DFT results

Calculations on the reaction SiH₃N(CH₃)₂* → SiH₂N(CH₃)₂* + H* on Si-terminated NiSi₂(111) precovered with 1.7 PF₃ per nm² (slab area 1.15 × 10⁻¹⁴ cm² per cell) with rev-vdW-DF2 (remark: this method missed its lab check on clean surfaces' barriers; the barrier may be too high, as the path starts above the reactants' lowest state; the saddle has no imaginary mode on a rigid slab; any barrier to entering the layer is left out) yield a transition-state energy referenced to the vapour-phase reactant of -0.79 eV.

Calculations on V-substituted 2H-MoTe₂ (P63/mmc, 4.17% of Mo replaced, N_V = 5.4×10²⁰ cm⁻³) (bulk layered host at its undoped r2SCAN+rVV10 lattice constants, regularly spaced neutral dopants, without spin-orbit effects) with TASK on r2SCAN+rVV10 geometries (remark: not checked against measurements) yield a dopant-induced VB edge shift (host-core reference) of 0.062 eV, a valence-band-edge spectral weight after doping of 94 %, a vanadium character of the valence band edge of 6.0 %, a doping-induced conduction band edge shift (aligned at the host cores) of 0.024 eV, a remaining spectral weight at the bottom of the conduction band of 99 % and a V character of the CBM of 2.4 %.

Calculations on the aqueous oxidation of the In-P bond of InCl2(H2O)-PH2 (a cluster model of InP) by H2O2 (3 further explicit waters, etchant at 1 mol/L, multistep oxidation) with PBE0-D3(BJ)/SMD//B3LYP-D4 (remark: this method missed its lab check; includes the metal's uptake of water; the metal may hold too few waters) yield a free energy of the second transition state (In–O bond formation and hydrogen transfer) with respect to the isolated reactants at 25 °C of 72.6 kJ mol⁻¹.

Calculations on the C_O-W_Hf associate in HZO [Pc] (ordered alloy, lowest-energy configuration for each charge state) with r2SCAN (remark: not checked against measurements) yield a V_rel (q = -1, EF = VBM) of 4.1 Å³ and a charge-state -1 relaxation volume, Fermi level pinned to the conduction band edge of 2.0 Å³.

With r2SCAN, we obtain for a Ga atom (with a share of the trapped electrons; neighbours O at 1.89, 1.96, 1.97 and 2.17 Å; nearest metal Ga at 2.78 Å; 1.66 Å from the defect) at an O vacancy (charge 0; the missing O was bonded to 3 Ga; nearest metals Ga at 1.4 Å, Ga at 1.7 Å, Ga at 2.5 Å, Ga at 3.3 Å and Ga at 3.4 Å) in amorphous-phase Ga₂O₃ (remark: such values missed their lab check; a learned potential made the glass) a ⁷¹Ga quadrupolar coupling constant C_Q of -11.0 MHz and an asymmetry parameter of the nuclear quadrupole interaction of 0.79.

With HSE06 + transition-state theory with a kT/h prefactor, we obtain for oxygen vacancy near the a-ZrO₂/a-Al₂O₃ interface (0.1 Å into the amorphous Al2O3 from interface 1, total charge +2, reaction: H in the O vacancy + H on a nearby anion → the vacancy + H2) (remark: one path at one site in one model; may include a change elsewhere in the stack; not checked against measurements) a log10(k_forward [s⁻¹]), ZPE included, at 125 °C of 8.7 and a log10(k_forward [s⁻¹]), ZPE included, at 400 °C of 10.6.

With rev-vdW-DF2, we obtain for an adlayer of tmeda on Al-terminated NiAl(100) (1.0 nm² cell, tmeda: tetramethylethylenediamine) a work function at a coverage of 1.0 per nm² of 2.47 eV, a q_Bader per adsorbate (average, 1.0 nm⁻²) of -0.39 e, a work function at a coverage of 2.0 per nm² of 1.99 eV, a q_Bader per adsorbate (average, 2.0 nm⁻²) of -0.32 e, a work function at a coverage of 3.0 per nm² of 1.77 eV and a q_Bader per adsorbate (average, 3.0 nm⁻²) of -0.23 e.

Calculations on a suspended 1.02 nm diameter [101̄0]-oriented nanowire of hexagonal titanium [P6₃/mmc] (periodic cell containing 24 atoms) with r2SCAN (remark: this method missed its lab check on elements' work functions; magnetic here, unlike the bulk, perhaps spuriously) yield a Φ of 3.45 eV.

With HISS, we obtain for V_O+H near the interface of the HfO₂/SiO₂/Si(001) stack (model 2) (1.0 Å into amorphous SiO₂ from interface 1, the upper Si(001) face against SiO₂) (remark: one site in one model; the same calculation in HSE06 missed its lab check) a defect level (+1/0) above EV of silicon of 0.53 eV.

With r2SCAN, we obtain for 1.3×10²¹ cm⁻³ Be-doped SiC (polytype 4H, P63mc, Si-site dopant fraction 2.78%) (neutral dopant in a periodic supercell, hexagonal site with 4 C neighbors, undoped r2SCAN lattice parameters, 3m site symmetry, without SOC) (remark: the same calculation in HSE06 missed its lab check; another form is close in energy, and other methods may prefer it) a theoretical energy gap change due to doping, between the band edges of host character of -0.161 eV.

Calculations on the band of the O-H stretch of hydrogen-bonded OH bonded to Si (the higher in wavenumber of 2 such; one mode per cell) at the reacting site before the step Ge-O-H* + HfCl4 → Ge-O-HfCl3* + HCl (earlier: GeCl4 binds at O-H and loses Cl as HCl, then H2O replaces the grafted group's Cl with OH, releasing HCl (three times)) on α-cristobalite SiO₂(101) with a single-silanol density of 4.9 nm⁻² (computational cell 1.6 nm² in area) with rev-vdW-DF2 yield a mean bond distance of the stretching bonds of 0.984 Å.

With HSE06 ΔSCF on r2SCAN geometries, we obtain for a Zn atom (neighbours O at 1.95, 2.11 and 2.23 Å; H at 1.73 Å; nearest metal Zn at 2.67 Å; 1.66 Å from the defect) at an O vacancy with one H 2.3 Å away (charge -1; as H on metal; the missing O was bonded to 1 Ga and 3 Zn; the metals nearest to the vacant site are Ga at 1.5 Å, Zn at 1.7 Å, Zn at 1.7 Å, Zn at 2.6 Å and In at 3.4 Å) in amorphous oxide with a metal composition of In:Ga:Zn = 1:3:6 (remark: not checked against measurements; a learned potential made the glass; metals trap two of the electrons, and in HSE06 such forms are almost never as stable as charge +1; without the cell's charged background, about 0.2 eV higher per unit of positive charge) a Zn 2p BE shift vs. mean Zn BE of the defect-free film of 0.18 eV.

Calculations on a Ga atom (bonded to 5 O at 1.88 to 2.17 Å) in amorphous indium-gallium oxide (1:2 In:Ga) (melt-quench model no. 5, without defects) with r2SCAN (remark: such values missed their lab check; a learned potential made the glass) yield a ⁷¹Ga quadrupolar coupling constant C_Q of 24.9 MHz and an asymmetry parameter of the nuclear quadrupole interaction of 0.30.

Calculations on Nb(CH₃)₃Cl₂ on the Si-terminated (101̄2) surface of NbSi₂ precovered with 16.9 Nb/nm² (slab area 1.53 × 10⁻¹⁴ cm² per cell) with rev-vdW-DF2 (remark: the surface itself rearranges; the layer rearranges into a lower form than its reference; an adsorbed state may be short-lived; it may split as it lands; the layer is metastable) yield a minimum Nb-Nb bond length between adsorbate and surface of 2.69 Å, a d_min(C–Nb), adsorbate C to surface Nb of 2.22 Å, a d_min(H–Nb), adsorbate H to surface Nb of 2.20 Å, a d_min(Cl–Nb), adsorbate Cl to surface Nb of 2.48 Å, a largest Nb-C bond length inside the adsorbate of 2.39 Å and a largest Nb-Cl bond length inside the adsorbate of 2.74 Å.

Calculations on the aqueous Si–Sn oxidation reaction between H₂O₂ and the SiH₂(OH)–SnH₃ molecular cluster model of SiGeSn (3 more waters included explicitly, 1 mol dm⁻³ etchant, oxidation proceeds stepwise) with r2SCAN-D4/SMD//B3LYP-D4 (remark: this method missed its lab check; in ωB97M-V/SMD it lies below a neighboring minimum, so is no barrier from that side) yield a Gibbs free energy of the first transition state (Si-O bond formation and 2 H transfers) relative to the separated reactants at 25 °C of 48.7 kJ mol⁻¹ and a ΔG(TS2, 2 H transfers) vs. separated reactants at 25 °C of 48.5 kJ mol⁻¹.

Calculations on an In atom (neighbours O at 2.02, 2.11, 2.13, 2.15 and 2.29 Å; nearest metal Ga at 2.91 Å; 5.43 Å from the defect) at an O vacancy holding one H (charge 0; as H on metal; the missing O was bonded to 1 In and 2 Ga; nearest metals Ga at 1.7 Å, Ga at 1.9 Å, In at 2.4 Å, Ga at 3.4 Å and Zn at 3.5 Å) in amorphous oxide with a metal composition of In:Ga:Zn = 1:4:1 with HSE06 on r2SCAN geometries (remark: a learned potential made the glass; it may ionize in a larger cell; this form is never the stable one in HSE06) yield a s-projected atomic spin population (PAW sphere) of 0.006 electrons, a p spin population ρp inside the atom's PAW sphere of 0.002 electrons and a d-projected spin population within the atomic PAW sphere of 0.001 electrons.

Calculations on Sn replacing Ti at the (131) twin boundary of C54-type TiSi₂ (1.37 solute atoms per nm², with a the shortest axis and c the longest) with r2SCAN yield a shortest Sn–Si interatomic distance of 2.65 Å, a shortest Sn–Ti interatomic distance of 2.98 Å, a net atomic charge of the Sn solute from Bader analysis of 0.15 e and an additional expansion perpendicular to the boundary plane vs. the clean boundary of 0.16 Å.

With HSE06 on r2SCAN geometries, we obtain for an In atom (bonded to 5 O at 2.04 to 2.54 Å) in amorphous oxide with a metal composition of In:Ga:Zn = 4:1:1 (melt-quench model no. 7, without defects) (remark: such values missed their lab check, which had only other elements; a learned potential made the glass) a ¹¹⁵In quadrupole coupling C_Q (eQV_zz/h) of 182 MHz.

With r2SCAN on HSE06 geometries, we obtain for the Mn_Ga-Zn_Ga associate in wurtzite gallium nitride (charge -1, spin 2, about Cs symmetry, nucleus: Ga with 4 N at 1.92 to 1.96 Å, 3.16 Å from the atom with the most spin, mean of 2 alike) (remark: the isotropic part lacks core polarization; in a test radical the isotropic part was over 25% off the all-electron value) a Fermi contact term for ⁶⁹Ga of 12.3 MHz and a Ga-69 dipolar hyperfine constant A_dip (A∥ = A_iso + 2A_dip) of 0.73 MHz.

With r2SCAN on r2SCAN+rVV10 geometries, we obtain for a surface Hf atom (bonded to 5 O and F, and to 2 F of the adsorbate; 1.4 Å below the adsorbate-free surface's top heavy atom) beside reacted F2 (split into 2 × F (on Hf)) on fluorinated monoclinic HfO₂(001) surface with 7.6 bridging F atoms per nm² (adsorbate coverage of 0.95 per nm²) (remark: one of several forms of this termination; the surface is metastable, as it has a lower form; other products may be lower) a Bader effective charge of hafnium in the ground state of 2.69 e and a Bader atomic charge q(Hf) in the core-hole final state, hole charge counted of 2.86 e.

With a collision-limit estimate on PBE0-D3(BJ), we obtain for the gas-phase reaction Hf(OH)(OMe)3 → Hf(OMe)3 + OH (remark: not checked against measurements) a log10(k∞,max/s⁻¹) at 200 °C of -39.6, a log10(k∞,max/s⁻¹) at 300 °C of -29.6 and a log10(k∞,max/s⁻¹) at 400 °C of -22.6.

With PBEsol ΔSCF on r2SCAN+rVV10 geometries, we obtain for a Zr atom (in C4H12N2Zr; bonded to 2 N, and to 3 O of the surface) of the adsorbed product of the step O-H* + O-Zr(NMe2)3* → (O)2Zr(NMe2)2* + HNMe2 (earlier: Zr(NMe2)4 binds at O-H and loses NMe2 as HNMe2) on a-InGaZnO₄ (6.9 OH/nm²) (adsorbate coverage of 0.86 per nm²) (remark: not checked against measurements; one small patch, and a learned potential made the glass; the surface is metastable, as it has a lower form; the product may have lower forms; less sure for a transition metal in a compound) a Zr 3d5/2 XPS binding-energy shift relative to Zr bonded to 4 N in gas-phase tetrakis(dimethylamino)zirconium of 0.07 eV.

Calculations on an Au_Al center in w-aluminum nitride (spin state with total moment 3 μB for defect charge +1 and 2 μB for defect charge 0) with DD-r2SCAN (remark: such values missed their lab check) yield an emission linewidth at 0 K for electron capture by the +1 charge state of 0.40 eV and a 0 K emission peak width (FWHM) for capture of a VBM hole by the 0 charge state of 0.42 eV.

With r2SCAN, we obtain for the F_O-Ge_Y associate in C-type yttrium oxide (0 charge state, on the 6-fold coordinated Y site (Y–O = 2.28 Å)) (remark: such values missed their lab check) an initial-state chemical shift of the oxygen 1s binding energy, referenced to the perfect lattice, for the atom with the higher value of 2 distinct kinds lying 3.7 Å from the centre of the defect of -0.01 eV.